Calculated properties

Within BEEF-vdW on rev-vdW-DF2 geometries, an ordered monolayer of the carboxylic acid C9H18O2 (R-COOH → RCOO* + H*, R = octyl, H* on a surface anion) on pristine (10-10) face of GaN (2.43 molecules per nm², 2 per cell) (remark: this kind of calculation missed its lab check; such changes were mostly too negative) is found to have a change in work function on coating (the step in the vacuum level, with no band bending) of -1.10 eV.